First-principles data

| Formula | Functional | Remark | Breaking Hf-C bond distance at the TS [Å] | Length of the forming C-H bond in the transition state [Å] | Magnitude of the imaginary frequency at the transition state in the rigid-slab approximation [1/cm] | Total net Bader charge of the adsorbed species in the TS geometry [e] | Zero-point vibrational energy correction to the forward reaction barrier [eV] |
|---|---|---|---|---|---|---|---|
| reaction HfCpCl3* + H* → HfCl3* + CpH* on Hf/N-terminated HfN(100) | rev-vdW-DF2 | the saddle is only one stage's, and another may be higher; DFT didn't follow the whole path | 2.25 | 1.73 | 894 | -1.26 | -0.09 |